## Ni₁₂Si₇Zr₂ [No. 147], Si-site Cu (6-fold site), 1 of 14 replaced
WC results
remark: doubtful: the average over energy may be far from the value at the Fermi level itself, and can even change the other way
density of states within about 0.4 eV of the Fermi level: 0.566 states/eV per atom

## Pt₇Ru₅ [No. 8], neutral vacant Pt site (site 4 of 7), periodic cell with 36 atoms
DFT-PBEsol results
density of states within about 0.4 eV of the Fermi level: 1.047 states/eV per atom

## caesium hexafluoroiridate(IV) [No. 225], neutral F self-interstitial, periodic cell with 36 atoms
DFT-HSE06 results
density of states within about 0.4 eV of the Fermi level: 0.230 states/eV per atom
spin polarisation near the Fermi level: -85.86 %
net spin moment of the cell: 5 μB
largest spin moment on one atom: 0.720 μB

## kotulskite (palladium monotelluride), Pd-site Ta, 1 of 16 replaced
optPBE-vdW results
density of states within about 0.4 eV of the Fermi level: 0.579 states/eV per atom

## C₆Ti₂V₃Zr [No. 2], neutral vacant C site (next to 2 Ti, 3 V and 1 Zr), periodic cell with 24 atoms
DFT-PBEsol results
density of states within about 0.4 eV of the Fermi level: 0.410 states/eV per atom

## Ag2GaAl6 [C2/m], neutral Ga-on-Al antisite (next to 4 Ag, 7 Al and 1 Ga), 27-atom cell
DFT-HSE06 results
density of states within about 0.4 eV of the Fermi level: 0.351 states/eV per atom

## InPd₃Sc₄ [No. 166], neutral vacant Pd site (14-fold site), periodic cell with 32 atoms
DFT-PBEsol results
density of states within about 0.4 eV of the Fermi level: 0.767 states/eV per atom

## arsenic(II) sulfide [No. 12], neutral F at an interstitial site, periodic cell with 36 atoms
r²SCAN+D3(BJ) results
remark: doubtful: it relaxed to a cell whose proportions differ from the given one's by over 8%
density of states within about 0.4 eV of the Fermi level: 0.104 states/eV per atom

## Hf5Cu3 [P4/mmm]
r²SCAN+SOC results
density of states within about 0.4 eV of the Fermi level: 0.745 states/eV per atom

## PbRu2TiO6 [R3]
DFT-HSE06 results
remark: doubtful: the run may have ended in a false, metastable or unconverged electronic or spin state
density of states within about 0.4 eV of the Fermi level: 0.103 states/eV per atom
spin polarisation near the Fermi level: -90.17 %
largest spin moment on one atom: 1.105 μB

## Y2FeAl4Ga2 [I4/mmm]
DFT-r2SCAN results
density of states within about 0.4 eV of the Fermi level: 0.360 states/eV per atom
spin polarisation near the Fermi level: -32.89 %
largest spin moment on one atom: 2.221 μB

## C40 titanium disilicide, Si-site Cd, 5.56% Cd-doped
HISS results
density of states within about 0.4 eV of the Fermi level: 0.339 states/eV per atom

## O3-sodium titanium disulfide, neutral vacant Ti site, periodic cell with 28 atoms
DFT-PBEsol results
density of states within about 0.4 eV of the Fermi level: 0.367 states/eV per atom

## AgBaGe₂Mg [No. 119], Ge-site Si, 1 of 10 replaced
DFT-HSE06 results
density of states within about 0.4 eV of the Fermi level: 0.240 states/eV per atom

## zirconium monosulfide [No. 129], Zr-site Ir, 1 of 16 replaced
DFT (LDA) results
remark: doubtful: the cells may differ in a second way, such as a distortion that only some of them made, so their differences needn't come from the stated change
density of states within about 0.4 eV of the Fermi level: 0.533 states/eV per atom

## Mn6CN2 [P-31m], neutral N interstitial, 27-atom cell
DFT (LDA) results
density of states within about 0.4 eV of the Fermi level: 0.977 states/eV per atom
spin polarisation near the Fermi level: 5.81 %
net spin moment of the cell: 31.41 μB
largest spin moment on one atom: 1.907 μB